DFT results

Crystal; Case; Theory; Remark; Solution energy (taking up monoclinic ZrO2 and giving off fluorite CeO2) [eV per Zr]
free-standing fluorite-type CeO2 (Fm-3m) nanosheet with (111) faces and 6 cation layers; 1×2 lateral cell (102 Å²), no adsorbates, 1 substitutional Zr at Ce sites, dopants in the film centre; one-shot HSE06 on r²SCAN+rVV10 orbitals and geometries; not checked against measurements; 0.657